{"compound": "triclinic Cu2InAlSe2S2", "space_group": "P1, No. 1", "method": "HSE", "highest Γ-point phonon frequency of the simulation cell [cm⁻¹]": 422.8, "Cu2InAlS4–Cu2InAlSe4 mixing energy (I-4 endmembers as reference) [meV/atom]": 4.210}
{"compound": "monoclinic Sb2Se2BrCl", "space_group": "Pm, No. 6", "method": "DFT-LDA", "highest Γ-point phonon frequency of the simulation cell [cm⁻¹]": 223.8, "SbSeCl–SbSeBr mixing energy (P3m1 endmembers as reference) [meV/atom]": 2.107}